Crystal; Symmetry; Case; Method; Theoretical minimum vertical band gap [eV]
In2AlN3; P3m1, no. 156; under biaxial strain of -2% in the (0001) plane; hybrid DFT (HSE06); 1.329